DFT results

Crystal; Space group; Case; Functional; Remark; Lowest ω_opt(Γ) (< 0 if imaginary) [cm^-1]
marcasite-type iron diselenide; -; +3% strain along the [001] axis, no transverse cell relaxation; PBE; doubtful; 143.3
ordered AlP0.5Sb0.5; R3m, #160; -; PBEsol; -; 70.17